First-principles data

1. Cd3ZnS2Se2 (Cmm2), neutral antisite Cd on the Zn sublattice, 32 atoms per supercell, pure elements as reference: DFT-LDA defect formation enthalpy ΔH_f 0.39 eV
2. VTa3NbC5 (R3m), neutral vacancy on the Ta sublattice (site 2 of 3), 40 atoms per supercell: DFT (PBEsol) mean density of states in a window of roughly ±0.4 eV centred on E_F 0.330 states/eV per atom
3. Co3Cu2Al2 (R3m): r2SCAN meta-GGA lattice parameter a 2.618 angstrom, unit-cell parameter c 43.17 angstrom, density ρ 6.957 g/cm^3, mean nearest-neighbour (NN) spacing 2.485 angstrom, shortest interatomic contact 2.425 angstrom
4. AgSnBi (I4mm): OFR2 mean density of states in a window of roughly ±0.2 eV centred on E_F 0.428 states/eV per atom, mean magnitude of the group velocity on the Fermi surface 8.594 10⁵ m/s